DFT results

1. MgO (Fm-3m), Al on Mg's site next to a vacancy of Mg, charge 0, spin 1/2, about Cs symmetry, nucleus: Mg with 6 O at 2.04 to 2.14 Å, 2.14 Å from the atom with the most spin, mean of 2 alike: DD-PBE0 on HSE06 geometries (remark: HSE06, which gave the structure, may spread the hole too far; its structure isn't quite that of the measured centre) ²⁵Mg NQCC -3.70 MHz, Voronoi spin population of the atom -0.005 electrons